Computed values

SnGeBiSb3Se8, two-dimensional crystal
functional: r²SCAN
remark: doubtful: it includes the strain energy of another functional's geometry
enthalpy of mixing from the two-dimensional end members SnGeBi4Se8 and SnGeSb4Se8 of the same structure type: 2.539 meV atom⁻¹

ordered Sn0.5Ge0.5BiSbSe4, two-dimensional crystal
functional: r²SCAN
remark: doubtful: it includes the strain energy of another functional's geometry
enthalpy of mixing from the two-dimensional end members SnGeBi4Se8 and SnGeSb4Se8 of the same structure type: 1.794 meV atom⁻¹